{"compound": "Mg₃Zn₅Se₆Te₂", "space_group": "P1, triclinic", "method": "LDA", "density [g/cm³]": 4.789, "mean distance to the nearest neighbour [Å]": 2.468, "lattice constant a [Å]": 7.859, "lattice constant b [Å]": 7.880, "lattice constant c [Å]": 8.209, "mean distance from Zn to its 4 nearest neighbours [Å]": 2.478}
{"compound": "SnGe₇Si₂", "space_group": "Cm, monoclinic", "system": "point defect P_Ge (site 4 of 7), sublattice concentration 1/21", "method": "PBEsol", "substitution energy [eV]": 0.54}
{"compound": "NaCl-type YSb(110)", "system": "13.0 Å thick film", "method": "PBEsol", "mean distance to the nearest neighbour [Å]": 3.015, "distance between the film's outermost nuclei [Å]": 11.18, "shortest distance between two atoms [Å]": 2.937}
{"compound": "Sc₂InN₃", "space_group": "Immm, orthorhombic", "system": "neutral point defect V_In, relative to the pure elements, supercell of 30 atoms", "method": "PBE", "remark": "doubtful: it includes the strain energy of another functional's geometry", "defect formation energy [eV]": 4.20}
{"compound": "NbNiAl₂(100)", "space_group": "I4̄m2, tetragonal", "system": "5.7 Å thick film", "method": "LDA", "remark": "doubtful: it includes the strain energy of another functional's geometry", "surface energy [J/m²]": 2.30}
{"compound": "GeSi₇", "space_group": "R3, rhombohedral", "method": "LDA", "density of states within about 0.4 eV of the Fermi level [states/eV per atom]": 0.128}
{"compound": "NiCuAl", "space_group": "Cm, monoclinic", "method": "EAM (force field)", "remark": "doubtful: it relaxed to a cell whose proportions differ from the given one's by over 8%", "shear modulus (Hill average) [GPa]": 22.94, "Young's modulus (Hill average) [GPa]": 62.05}
{"compound": "AlN(001)", "space_group": "Fm3̄m, cubic", "system": "16.2 Å thick film", "method": "PBE", "electron affinity [eV]": 1.36, "experiment": "AlN (phase not stated): electron affinity = 1.9 eV (clean surface, approximate)"}
{"compound": "HfZr₂N₃(001)", "space_group": "I4/mmm, tetragonal", "system": "20.4 Å thick film", "method": "PET-OMat-S (machine-learned potential)", "surface energy [J/m²]": 1.29}
{"compound": "Te₆O₁₁Br₂", "space_group": "Cmcm, orthorhombic", "method": "PBE+D3", "calculated widest gap near the Fermi level [eV]": 2.633, "calculated gap between filled and empty levels [eV]": 2.633}
{"compound": "In₃GaO₆", "space_group": "R3, rhombohedral", "system": "point defect Zn_Ga, sublattice concentration 1/4", "method": "PBE", "substitution energy [eV]": 2.83}
{"compound": "Ca2Cd6SiGe", "space_group": "P4mm", "method": "PBEsol", "energy of formation [eV per atom]": -0.18}